According to r2SCAN, neutral V$_\text{Pt}$ in tetragonal TiTa$_{5}$Pt$_{2}$ (P$\bar{4}$m2) (32-atom host supercell) has an electronic density of states near the Fermi level (within about 0.4 eV) of 0.763 states/eV per atom.
At the MACE-MPA-0 (machine-learned potential) level, neutral V$_\text{Ti}$ (next to 8 Al and 4 Ti) in orthorhombic Ti$_{3}$Nb$_{3}$Al$_{10}$ (Cmmm) (32-atom supercell, referenced to the pure elements) shows a formation energy E$_{f}$ of 1.74 eV.
At the r2SCAN level, Al$_\text{Pt}$ in tetragonal Zr$_{4}$PtAg (P4/mmm) (site fraction 1/4) shows an electronic density of states near the Fermi level (within about 0.4 eV) of 0.641 states/eV per atom.
At the LDA level, an orthorhombic Y$_{2}$CuSe(100) slab (Cmcm) (3.9 Å slab) shows an electronic density of states near the Fermi level (within about 0.2 eV) of 1.119 states/eV per atom.
According to PBEsol, tetragonal RuRhCo (I4mm) has an electronic density of states near the Fermi level (within about 0.4 eV) of 1.315 states/eV per atom, a spin polarisation in the vicinity of the Fermi level of -2.47 % and a highest spin moment of any atom of 0.871 μB.
According to LDA, Ge$_\text{Al}$ (10-fold site) in delta-FeAl$_{3}$Si$_{2}$ (Pbcn) (site fraction 1/12) (remark: doubtful) has an electronic density of states near the Fermi level (within about 0.4 eV) of 0.255 states/eV per atom.
According to optPBE-vdW, neutral V$_\text{Zr}$ (11-fold site) in trigonal Zr$_{6}$ZnSb$_{2}$ (P31m) (27-atom supercell, referenced to the pure elements) (remark: doubtful: it includes the strain energy of another functional's geometry) has a formation energy E$_{f}$ of 2.82 eV.
At the HSE06+D3(BJ) level, P$_\text{Se}$ (site 3 of 4) in orthorhombic TaMo$_{3}$Se$_{8}$ (Pmm2) (site fraction 1/16) (remark: doubtful: the cells may differ in a second way, such as a distortion that only some of them made, so their differences needn't come from the stated change) shows a ΔE$_{sub}$ of 1.36 eV.